Computed values

Task: estimate the LDA result for wurtzite-type AlN with magnesium substituted on 16.7% and zirconium on 16.7% of the cation sites ((0001) film at -3% biaxial strain, one quasi-random Al32Mg8Zr8N48 cell) (remark: the same calculation in r2SCAN+rVV10 missed its lab check).
Answer: thickness coupling coefficient kt² 8.6 %

Q: What does r²SCAN+rVV10 give for AlMe2Cl adsorbed on GaAs(110), with one OH on each top Ga and one H on each top As (coverage 0.74 per nm², intact) (remark: not checked against measurements; the surface is metastable, as it has a lower form; at best metastable, as a reacted form is lower in r2SCAN+rVV10)?
A: The adsorption energy with respect to 1/2 (AlMe2Cl)2(g) is -1.23 eV.

Task: estimate the r²SCAN+rVV10 result for hexafluoroacetylacetone (enol) adsorbed on amorphous SiO2 with 4.1 F per nm² (coverage 0.69 per nm², intact) (remark: one small patch, and a learned potential made the glass; the surface is metastable, as it has a lower form).
Answer: minimum nonbonded F(ads)···Si(surf) distance 3.20 Å and largest change in C-F bond length on adsorption 0.014 Å

Task: estimate the r²SCAN+rVV10 result for perovskite (BaTiO3)_8 containing 6 substitutional Ca at Ba positions (one quasi-random cell, stress-free, space group P42mc, pseudocubic axes a ≤ b ≤ c) (remark: not checked against measurements; the perovskite cell's tilts and polarity may come from its cation order; the cell is polar, so this may be a frozen ferroelectric's response; includes local shifts around the defects).
Answer: polarization estimated from nominal ionic charges 29.6 μC/cm2

Q: What does HSE06 ΔSCF on r²SCAN geometries give for a Zn atom (with a share of the trapped electrons; neighbours O at 1.96, 2.01 and 2.12 Å; nearest metal Ga at 2.35 Å; 2.63 Å from the defect) at interstitial H (charge -1; as a hydroxyl; nearest metals Zn at 2.3 Å, Zn at 2.5 Å, Ga at 2.6 Å, Zn at 2.6 Å and Ga at 2.7 Å) in amorphous InGaZnO4 (remark: not checked against measurements; a learned potential made the glass; metals trap two of the electrons, and in HSE06 such forms are almost never as stable as charge +1; without the cell's charged background, about 0.2 eV higher per unit of positive charge)?
A: The Zn 2p core-level shift (CLS) from the mean Zn binding energy in the pristine film is -0.20 eV.

Task: estimate the rev-vdW-DF2 on r²SCAN+rVV10 geometries result for one H2 molecule on free-standing pristine monolayer 1T-PtSe2 (remark: r2SCAN+rVV10 missed its lab check on the few such cases measured).
Answer: physisorption energy E_phys (negative if exothermic) -0.037 eV

Task: estimate the transition-state theory on optB88-vdW//r²SCAN+rVV10 result for the reaction [C5H9O2]* + Ru(tmm)(CO)3 → [C5H9O2]Ru(tmm)(CO)2* + CO (Ru(tmm)(CO)3 = tricarbonyl(trimethylenemethane)ruthenium) at a full inhibitor layer of pivalic acid (bound by tBuCOOH → C5H9O2* + ½ H2; 3.8 per nm²), less one molecule per cell, on clean ruthenium (0001) surface (1.57 nm² cell, gas at 10 Pa) (remark: not checked against measurements; from a constrained structure, not a true saddle; the products lie above the transition state; with estimated vibrations).
Answer: log10 k_fwd (k_fwd in s⁻¹, adsorbed reactant) at 250 °C 3.2

Q: What does PBE0-D3(BJ) give for the gas-phase reaction InCl2(OH) → InCl(OH) + Cl (remark: not checked against measurements)?
A: The bond dissociation enthalpy (BDE) at 298 K is 356.4 kJ mol⁻¹ and the ΔrS(298 K, 1 bar) is 131 J/(mol K).

Q: What does r²SCAN-D4//ωB97X-D3(BJ) give for the gas-phase DI process e⁻ + Co(O2CH) → Co + O2CH⁺ + 2e⁻ accompanied by isomerization of the fragment ion (remark: not checked against measurements)?
A: The Eth (thermochemical, 0 K) is 11.47 eV.

Q: What does HSE06 ΔSCF on r²SCAN geometries give for a Ga atom (with a share of the trapped electrons; neighbours O at 1.84, 1.96 and 2.08 Å; nearest metal Zn at 2.41 Å; 2.56 Å from the defect) at interstitial H (charge -1; as a hydroxyl; nearest metals Zn at 2.2 Å, Zn at 2.4 Å, Zn at 2.4 Å, Ga at 2.6 Å and In at 2.9 Å) in amorphous In-Ga-Zn-O (In:Ga:Zn = 1:1:4) (remark: not checked against measurements; a learned potential made the glass; it may ionize in a larger cell; metals trap two of the electrons, and in HSE06 such forms are almost never as stable as charge +1; without the cell's charged background, about 0.2 eV higher per unit of positive charge)?
A: The Ga 2p core-level shift (CLS) from the mean Ga binding energy in the pristine film is -0.62 eV.

Q: What does transition-state theory on r²SCAN+rVV10 give for the reaction [C2H5S]* + MoCl5 → Cl* + [C2H5S]MoCl4 at a full inhibitor layer of ethanethiol (bound by EtSH → C2H5S* + ½ H2; 5.9 per nm²) on clean molybdenum (110) surface (1.54 nm² cell, gas at 10 Pa) (remark: not checked against measurements; each molecule is taken to wait as the bound ion; from a constrained structure, not a true saddle; the products lie above the transition state; the top may be a constrained point on the way into the layer; with estimated vibrations)?
A: The log10 of the reactive sticking probability at 400 °C is 0.0.

Task: estimate the r²SCAN-D4//ωB97X-D3(BJ) result for the gas-phase dissociative ionization e⁻ + SnH2(OH)2 → SnH(OH)2⁺ + H + 2 e⁻ (remark: not checked against measurements).
Answer: Eth (thermochemical, 0 K) 10.66 eV